Calculated properties

orthorhombic Sn$_2$V in Fddd
functional: r2SCAN
formation energy: -0.05 eV/atom

alpha-triphosphorus pentanitride in C2/c
functional: r2SCAN
formation energy: -0.42 eV/atom
measured: P3N5 (phase not stated): formation enthalpy = -71.4 kcal/mol (298 K)

orthorhombic BaB$_2$S$_3$O$_{13}$ in Pnma
functional: r2SCAN
formation energy: -1.99 eV/atom

trigonal TaTi$_2$Ba$_3$O$_9$ in P$\bar{3}$m1
functional: r²SCAN+U
formation energy: -3.40 eV/atom

rhombohedral SmTlS$_2$ in R$\bar{3}$m
functional: r²SCAN+rVV10
formation energy: -1.71 eV/atom

pseudobrookite-type TiSc$_2$O$_5$
functional: r2SCAN
formation energy: -3.66 eV/atom

orthorhombic InTe$_2$O$_5$F in C222$_1$
functional: r2SCAN
formation energy: -1.50 eV/atom

orthorhombic bilayer lanthanum nickelate in Cmcm
functional: r2SCAN
formation energy: -2.78 eV/atom

cubic strontium aluminum niobate in Fm$\bar{3}$m
functional: r2SCAN
formation energy: -3.29 eV/atom

tetragonal Hf$_2$La$_2$O$_5$Se$_2$ in I4/mmm
functional: r2SCAN
formation energy: -3.37 eV/atom

rhombohedral AlCuP$_2$Se$_6$ in R3
functional: r²SCAN+rVV10
formation energy: -0.36 eV/atom

post-perovskite PtCaO$_3$
functional: r2SCAN
formation energy: -1.79 eV/atom

EuCO3 in Pnma
functional: r2SCAN
formation energy: -2.39 eV/atom

orthorhombic calcium chloride in Pnnm
functional: r²SCAN+rVV10
formation energy: -2.80 eV/atom
measured: formation enthalpy = -795.8 kJ/mol (hydrophilite, 298.15 K)

orthorhombic gallium monoxide in Imm2
functional: r2SCAN
formation energy: -1.73 eV/atom

cubic Sc$_2$MnO$_4$ in Fd$\bar{3}$m
functional: r²SCAN+U
formation energy: -3.38 eV/atom

K2Ni2Se5 in C2/c
functional: r²SCAN+rVV10
formation energy: -0.61 eV/atom

monoclinic Ag$_2$GeTe$_3$ in Cc
functional: r²SCAN+rVV10
formation energy: -0.05 eV/atom

sodium chloride
functional: r2SCAN
formation energy: -2.10 eV/atom
measured: formation enthalpy = -411 kJ/mol, or -2.13 eV/atom (298 K, bomb calorimetry)

KZn2(BO3)Cl2 in R32
functional: r2SCAN
formation energy: -2.04 eV/atom

Cs2AgAuCl6 in I4/mmm
functional: r²SCAN+rVV10
formation energy: -1.38 eV/atom

monoclinic V$_2$MnSe$_2$S$_2$ in C2/m
functional: r2SCAN
formation energy: -1.07 eV/atom

chopinite Mg3(PO4)2 in P21/c
functional: r2SCAN
formation energy: -2.85 eV/atom
measured: formation enthalpy = -3780.7 kJ/mol (farringtonite, 298 K)

tetragonal MgEu$_2$Si$_2$O$_7$ in P$\bar{4}$2$_1$m
functional: r2SCAN
formation energy: -3.19 eV/atom